Calculated properties

Compound & System & Method & Remark & ΔE$_f$(added O), O$_2$ reference at 0 K, uncorrected [eV] \\
\hline
a shorted capacitor of polar (Pca21) Hf0.5Zr0.5O2 (001) between Ti-ended TiN(111) electrodes & 8 cation planes thick, ordered alloy, rock-salt TiN strained to fit the film, abrupt single-domain model, polarization counted from cubic fluorite, polarized from bottom to top, with one added O atom between cation planes 6 and 7 from the bottom, one per 79 Å², neutral cell & PBEsol with a finer k-mesh on r²SCAN+rVV10 geometries & not checked against measurements; the film became distorted at an interface & -4.34 \\